Calculations on the band of the Si-O stretch of OH bonded to Hf and Si (mixed with the torsion of OH bonded to Si; 2 modes per cell) at the reacting site before the step Hf-O-H* + AlMe3 → Hf-O-AlMe2* + CH4 (earlier: HfCl4 binds at O-H and loses Cl as HCl, then H2O replaces the grafted group's Cl with OH, releasing HCl (three times)) on α-cristobalite SiO2(101) with 4.9 single silanols per nm² (1.6 nm² cell) with r2SCAN+rVV10 yield a mean length of the stretching bonds of 1.668 Å, a Cartesian force constant between the bond's two atoms (along the bond) of 19.9 eV/Å² and a share of the named motion in the band of 47 %.
Calculations on the band of the Ru-O stretch of O bonded to C and Ru (2 modes per cell) at the reacting site after the step W(CO)6 → W(CO)5* + CO* on bare Ru(0001) (1.0 nm² cell) with DFT-PBEsol (remark: the product may have lower forms) yield a mean length of the stretching bonds of 2.154 Å.
Calculations on the band of the Si-N stretch of NH2 bonded to Hf and Si (4 modes per cell) at the reacting site before the step N-HfCl(NH2)2* + NH3 → N-Hf(NH2)3* + HCl (earlier: HfCl4 binds at N-H and loses Cl as HCl, then NH3 replaces the grafted group's Cl with NH2, releasing HCl (twice)) on β-phase Si3N4 (0001) surface with areal densities of 6.0 NH2/nm² and 6.0 NH/nm² (in-plane cell area of 1.5 nm²) with rev-vdW-DF2 yield a mean length of the stretching bonds of 1.772 Å.
With r2SCAN+rVV10, we obtain for the band of the Ga-O stretch of O bonded to Ga and Mo (mixed with the Mo-O stretch of O bonded to Ga and Mo; the higher in wavenumber of 2 such; one mode per cell) at the reacting site after the step O-H* + O-MoO2Cl* → (O)2MoO2* + HCl (earlier: MoO2Cl2 binds at O-H and loses Cl as HCl) on a-InGaZnO4 (6.9 OH/nm²) (in-plane cell area of 1.2 nm²) (remark: one small patch, and a learned potential made the glass; the product may have lower forms) a mean length of the stretching bonds of 1.824 Å, a Cartesian force constant between the bond's two atoms (along the bond) of 13.6 eV/Å² and a share of the named motion in the band of 70 %.
With r2SCAN+rVV10, we obtain for the band of the Si-Cl stretch of Cl bonded to Si (mixed with the motion of the slab's own bonds; one mode per cell) at the reacting site after the step SiCl4(g) → SiCl3* + Cl* (at two bonded surface atoms (bare Si and bare Si)) on otherwise H-terminated Si(110) (in-plane cell area of 1.3 nm²) (remark: the product may have lower forms) a mean length of the stretching bonds of 2.087 Å, a Cartesian force constant between the bond's two atoms (along the bond) of 12.7 eV/Å² and a share of the named motion in the band of 67 %.